{"formula": "Ag₅CuGaSn", "sg": "Pmm2", "case": "under uniaxial strain of +0.75% in the [100] direction", "xc": "GGA-PBE", "longest Ga bond length in the first coordination shell [Å]": 2.978, "average Poisson strain [%]": -0.264}
{"formula": "ordered In₀.₅Ga₀.₅Sb", "sg": "C222", "xc": "GGA-PBEsol", "longest Ga bond length in the first coordination shell [Å]": 3.167}
{"formula": "ordered In₀.₅Al₀.₂₅Ga₀.₂₅N", "sg": "Cm", "case": "biaxial ε∥ = +0.5%, (100) plane", "xc": "GGA-PBEsol", "longest Ga bond length in the first coordination shell [Å]": 2.013, "strain along the (100) plane normal [%]": -0.336}
{"formula": "ordered In₀.₃₇₅Ga₀.₆₂₅Sb", "sg": "Pm", "case": "under uniaxial strain of +0.5% in the [001] direction", "xc": "GGA-PBE", "longest Ga bond length in the first coordination shell [Å]": 2.761, "average Poisson strain [%]": -0.105}
{"formula": "In2AuGaP4", "sg": "Pmm2", "case": "-1.2% biaxial strain in the (100) plane", "xc": "GGA-PBEsol", "longest Ga bond length in the first coordination shell [Å]": 2.391, "strain along the (100) plane normal [%]": 1.101}
{"formula": "ordered Ga₀.₅Al₀.₅N", "sg": "Pmc2₁", "case": "under uniaxial strain of -3% in the [010] direction", "xc": "GGA-PBEsol", "longest Ga bond length in the first coordination shell [Å]": 1.956, "average Poisson strain [%]": 0.770}
{"formula": "In4GaAl3N8", "sg": "Cm", "case": "+1% biaxial strain in the (001) plane", "xc": "GGA-PBE", "longest Ga bond length in the first coordination shell [Å]": 2.110, "strain along the (001) plane normal [%]": -0.760}
{"formula": "In₂Ga₃AlAs₆", "sg": "P1", "case": "biaxial ε∥ = -1.2%, (001) plane", "xc": "r²SCAN", "longest Ga bond length in the first coordination shell [Å]": 2.478, "strain along the (001) plane normal [%]": 0.522}
{"formula": "YSc4GaN6", "sg": "Cmmm", "xc": "r²SCAN", "longest Ga bond length in the first coordination shell [Å]": 2.281}
{"formula": "GaAl₅Sb₃As₃", "sg": "Pm", "case": "under uniaxial strain of +1.5% in the [001] direction", "xc": "GGA-PBEsol", "longest Ga bond length in the first coordination shell [Å]": 2.634, "average Poisson strain [%]": -0.316}
{"formula": "ordered InAl₀.₅Ga₀.₅S₃", "sg": "P1", "xc": "r²SCAN", "longest Ga bond length in the first coordination shell [Å]": 2.346}